DFT results

| Crystal | System | Method | Remark | Zero-point vibrational energy (ZPVE) correction to the forward barrier height, with H [eV] | ΔE<sub>ZPE</sub>‡ (forward, D) [eV] | Zero-point contribution to the barrier of the back reaction with hydrogen [eV] | Change in reverse barrier height due to zero-point energy, D case [eV] | Zero-point energy contribution to ΔE of reaction, with hydrogen [eV] | Difference in zero-point energy between products and reactants, with deuterium [eV] |
|---|---|---|---|---|---|---|---|---|---|
| trivalent silicon defect bonded to three oxygen atoms near the SiO<sub>2</sub>/Si(001) interface in model 2 | 2.6 Å into the amorphous SiO2 from interface 1, total charge 0, reaction: Si-H + NH3 → Si-NH2 + H2 | r2SCAN meta-GGA | one path at one site in one model; only H's modes are counted; not checked against measurements | -0.165 | -0.117 | 0.065 | 0.046 | -0.230 | -0.163 |
| a regular O atom near the interface of HfO2/SiO2 on Si(001) | 1.3 Å into the amorphous SiO2 from interface 1, the upper (001) face of Si against SiO2, total charge +1, reaction: H in a bond of the channel → H on the interface's O | r2SCAN meta-GGA | one path at one site in one model; the reactants have a lower arrangement; only H's modes are counted; not checked against measurements | -0.082 | -0.058 | -0.188 | -0.133 | 0.106 | 0.075 |
| C dangling bond (three Si back bonds) near the interface of SiO<sub>2</sub> with the polar faces of 4H-SiC | 0.8 Å into the 4H-SiC from interface 2, the C face, (000-1), of 4H-SiC against SiO2, total charge +1, reaction: among the atoms of C-H + H in a bond of the channel, a step that breaks C-H and Si-H and forms C-H and C-Si | r2SCAN meta-GGA | one path at one site in one model; a more direct path may be much lower; the reactants have a lower arrangement; the products have a lower arrangement; only H's modes are counted; the same calculation in HSE06 missed its lab check | -0.121 | -0.086 | -0.100 | -0.071 | -0.021 | -0.015 |
| O vacancy near the interface of SiO<sub>2</sub> on a Si<sub>0.75</sub>Ge<sub>0.25</sub>(001) layer strained to the Si lattice | 0.9 Å into the Si0.75Ge0.25 from interface 1, total charge 0, reaction: Si-Si + H2 → Si-H + H-Si | r2SCAN meta-GGA | one path at one site in one model; the reactants have a lower arrangement; only H's modes are counted; not checked against measurements | -0.020 | -0.014 | -0.080 | -0.056 | 0.060 | 0.042 |
| an O vacancy near the interface of amorphous HfO2 on amorphous InGaZn4O7 | 0.1 Å into the amorphous InGaZn4O7 from interface 2, total charge +2, reaction: H in the O vacancy + H on a nearby anion → the vacancy + H2 | r2SCAN meta-GGA | one path at one site in one model; only H's modes are counted, with one too many at the saddle; not checked against measurements | -0.086 | -0.061 | -0.031 | -0.022 | -0.055 | -0.039 |